Cu (111), bare, reaction Zr(NMe2)4 → C8H23N4Zr* + H* (by C-H scission; Zr(NMe2)4 = tetrakis(dimethylamido)zirconium) at a full inhibitor layer of acetic acid (bound by AcOH → C2H3O2* + ½ H2; 6.7 per nm²), 1.48 nm² periodic slab model / r²SCAN+rVV10 (remark: not checked against measurements; the inhibitors move aside, over an unknown barrier) / final-state energy with products adsorbed, relative to reactants at infinite separation -0.32 eV
surface reaction CH(a) → C(a) + H(a) on the W(110) facet / rev-vdW-DF2 (remark: not checked against measurements) / ΔrE for separately adsorbed species 0.11 eV
surface reaction CH2CC* + O* ⟶ CHCC* + OH* on the Mo(321) slab / rev-vdW-DF2 (remark: not checked against measurements) / ΔrE for separately adsorbed species 0.22 eV
bare Si(001)-2×1 surface, reaction Si3H8(g) → SiH(SiH3)2* + H* (dissociative adsorption) at neighbouring atoms of two dimers in one row (bare Si and bare Si), 2.36 nm² simulation cell / r²SCAN+rVV10 (remark: not checked against measurements; a state with two lone dangling bonds may have a lower, spin-polarized form) / E_rxn (product vs. separated reactants) -2.59 eV
Ru(0001) bearing 1.0 terrace F per nm², etch step *RuO2 + *F → RuO2F(g) (the Ru is an adatom, and takes F from the terrace), in-plane supercell area: 1.01 nm2 / RPBE//r²SCAN+rVV10 (remark: not checked against measurements) / reaction energy with the adsorbed products as the final state -0.49 eV
otherwise clean Si(001)-(2×1) with a Ge top layer, reaction Si2H5* → SiH2* + SiH3* (decomposition of an adsorbed fragment; the group's SiH3 moves to a surface Ge atom that is three or more bonds from its site, and its Si atom bonds to a surface Ge atom that is two bonds from its site) at the two atoms of one dimer (Ge-Si2H5 and Ge-H), 2.36 nm² simulation cell / r²SCAN+rVV10 (remark: not checked against measurements; a state with two lone dangling bonds may have a lower, spin-polarized form) / reaction energy (negative = exothermic) 0.11 eV
Rh(111) bearing 4.0 terrace Br per nm², etch step *RhBr2 + *Br → RhBr3(g) (the Rh is an adatom, and takes Br from the terrace), in-plane supercell area: 0.99 nm2 / RPBE//r²SCAN+rVV10 (remark: not checked against measurements; its electronic state is in doubt; r2SCAN+rVV10's magnetism here may be an artefact) / reaction energy to the adsorbed product in its most stable configuration found -0.18 eV
hydrogenated a-SiCN containing 39 atom % H (Si36N22C28H54 supercell), reaction Si-H + H2O → Si-OH + H2 of one molecule with one Si-H bond, 3-bond average, typical sites / rev-vdW-DF2 on r²SCAN+rVV10 geometries (remark: the same calculation in r2SCAN+rVV10 missed its lab check on reaction energies; the glass is a bond-switching model) / energy of reaction (referenced to the free gas and pristine glass, with the byproduct desorbed to the gas phase, negative when favorable) -0.95 eV
Cu2O(100) with 5.6 bridging OH/nm² (model of native copper oxide), reaction O-[C3H9Si]* + MoCl5 → O-MoCl4* + [C3H9Si]Cl at a full inhibitor layer of (dimethylamino)trimethylsilane (bound by SiMe3(NMe2) + H* → SiC3H9* + C2H7N; 2.8 per nm²), less one molecule per cell,, 1.43 nm² periodic slab model / HSE06-D3(BJ)//r²SCAN+rVV10 (remark: not checked against measurements; other bonds change too) / final-state energy with products adsorbed, relative to reactants at infinite separation -1.24 eV / ΔE_rxn (separated reactants → separated products) -0.53 eV
SiO2 (amorphous, Si:OH = 6:1, model formula Si36O75H6), reaction Si-OH + H2O → Si-OH + H2O of one molecule with one Si-OH bond, one representative site: d(Si–O) = 1.6 Å, ∠Si–O–H = 126°, attacked Si neighbors 4 O, leaving O neighbors 1 H + 1 Si / PBE0-D3(BJ) on r²SCAN+rVV10 geometries (remark: the same calculation in r2SCAN+rVV10 missed its lab check on reaction energies; the glass is a bond-switching model; an exchange, so it measures only a rearrangement of the glass) / energy of reaction (referenced to the free gas and pristine glass, with the byproduct desorbed to the gas phase, negative when favorable) -0.01 eV
hydrogenated amorphous silicon-carbon alloy (a-SiC:H) with 42 at.% H (model composition Si40C44H60), reaction Si-Si + NH3 → Si-NH2 + H-Si of one molecule with one Si-Si bond, at one 2.39 Å bond picked for a low transition state, with the attacked Si bonded to 2 C and 2 Si, and the leaving Si to 1 H, 2 C and 1 Si at angles of 98°, 116° and 116° to the bond / rev-vdW-DF2 on r²SCAN+rVV10 geometries (remark: the same calculation in r2SCAN+rVV10 missed its lab check on reaction energies; the glass is a bond-switching model) / net reaction energy E_rxn (reference: molecule in vacuum and empty glass matrix, negative values favorable) 0.01 eV
reaction between adsorbed Al(CH3CH(CH2)CH3)3 and adsorbed CuCl that yields adsorbed Al(CH3CH(CH2)CH3)3Cl and an adsorbed Cu atom on the Al-terminated (001) surface of θ-CuAl2 / rev-vdW-DF2 (remark: this method puts whole depositions too far uphill; the surface itself rearranges) / ΔrE for separately adsorbed species -0.07 eV
elementary step AlH2Cl* → AlHCl* + H* at the Al/Rh-terminated (110) surface of RhAl / r²SCAN+rVV10//rev-vdW-DF2 (remark: this method puts whole depositions too far uphill; a bond is so stretched that an adsorbate may be little more than its pieces) / ΔrE for separately adsorbed species -0.15 eV
amorphous TiO2 with 4.1 OH per nm², reaction O-[C3H9Si]* + Ti(NMe2)4 → O-Ti(NMe2)3* + [C3H9Si]NMe2 (Ti(NMe2)4 = tetrakis(dimethylamido)titanium) at a full inhibitor layer of (dimethylamino)trimethylsilane (bound by SiMe3(NMe2) + H* → SiC3H9* + C2H7N; 3.4 per nm²), 1.46 nm² cell / HSE06-D3(BJ)//r²SCAN+rVV10 (remark: not checked against measurements; one patch of a glass that a learned potential made) / final-state energy with products adsorbed, relative to reactants at infinite separation 0.40 eV
amorphous SiO2 with 4.1 OH per nm², reaction O-H* + O-SiH(NMe2)2* → (O)2SiH(NMe2)* + HNMe2 (later ligand exchange; following O-H* + SiH(NMe2)3 → O-SiH(NMe2)2* + HNMe2; the grafted Si is bonded to one O of the surface), 1.45 nm² cell / ωB97M-V//r²SCAN+rVV10 (remark: not checked against measurements; one patch of a glass that a learned potential made) / energy of reaction to the separated products 0.25 eV / ΔE(ads. products), pre-desorption reaction energy -0.16 eV / desorption energy E_des (gaseous product) 0.42 eV
(2×1) Ge(100) with Cl on every dimer atom, one each, etch step (*Ge)GeCl3 → *GeCl + GeCl2(g) (GeCl2 leaving; once the site has reacted with 2 HCl), in-plane supercell area: 1.28 nm2 / HSE06-D3(BJ)//r²SCAN+rVV10 (remark: r2SCAN+rVV10 missed its lab check on desorption; includes the strain of a crowded layer) / net reaction energy after product desorption 0.78 eV / desorption energy of the product molecule 0.58 eV
decomposition SiCH3* ⟶ CH3* + Si* over Si-terminated TaSi2(10-12) / rev-vdW-DF2 (remark: not checked against measurements) / ΔrE for separately adsorbed species 0.25 eV
the reaction SiI* + H* → HI* + Si* on Ni/Si-terminated NiSi(111) / r²SCAN+rVV10//rev-vdW-DF2 (remark: not checked against measurements) / ΔrE for separately adsorbed species 1.73 eV
bare C54-TiSi2(001), reaction C5H13O2Si* → C3H7* + C2H6O2Si* at a full inhibitor layer of trimethoxy(propyl)silane (bound by Si(nPr)(OMe)3 → SiC5H13O2* + CH3O*; 1.3 per nm²), 1.57 nm² cell / optB88-vdW//r²SCAN+rVV10 (remark: r2SCAN+rVV10 missed its lab check on layers' densities and losses; other bonds change too; the products may lie far above their lowest places; the slab has a lower form) / reaction energy excluding product desorption 0.87 eV
surface reaction Ti(N(CH3)2)2Cl2(ads) + Al(CH3)2Cl(ads) → Ti(N(CH3)2)2Cl(ads) + Al(CH3)2Cl2(ads) on aluminum-terminated γ-TiAl(110) / optB88-vdW//rev-vdW-DF2 (remark: this method puts whole depositions too far uphill) / ΔrE for separately adsorbed species 0.15 eV
surface decomposition of SiHI* to SiI* + H* on the Si termination of CoSi2(111) / RPBE//rev-vdW-DF2 (remark: not checked against measurements) / ΔrE for separately adsorbed species -0.33 eV
the reaction CH3C(O)CHC(CH2)O* → CH3C(O)CHCCH2* + O* on Al/Sc-terminated Al3Sc(111) / rev-vdW-DF2 (remark: not checked against measurements) / ΔrE for separately adsorbed species -1.44 eV
amorphous WO3 with 4.1 × 10¹⁴ OH/cm² (model of W native oxide), reaction O-H* + HfCl4 → O-HfCl3* + HCl, 1.46 nm² periodic slab model / ωB97M-V//r²SCAN+rVV10 (remark: not checked against measurements; one patch of a glass that a learned potential made) / final-state energy with products adsorbed, relative to reactants at infinite separation -1.02 eV / ΔE_rxn (separated reactants → separated products) -0.77 eV / desorption energy E_des of the gas-phase product 0.25 eV
*Al(CH3)3Br → *Al(CH3)2Br + *CH3 on the Al-terminated (110) facet of Al3Ta / r²SCAN+rVV10//rev-vdW-DF2 (remark: this method puts whole depositions too far uphill) / ΔrE for separately adsorbed species -0.73 eV